Computed values

| Formula | System | Functional | Remark | net Ir GPC at 100 °C [atoms/nm²] |
|---|---|---|---|---|
| thermal Ir ALD on Ir(111) (Ir(Me-amd)(CO)₂ + B₂H₆) | doses: 10 Pa for 2 s then 100 Pa for 10 s, with 5 s purges, Me-amd: N,N'-dimethylacetamidinate | a mean-field microkinetic model on optB88-vdW//rev-vdW-DF2 (worse than guessing on published processes) | this model missed its lab check; the model has no sink for the precursor's carbon, so any that stays limits growth; saturation is unsure, as dense layers rebuild the surface; no growth of Ir, with solid BN favoured; that may be false, as this functional puts deposition too far uphill | 0.086 |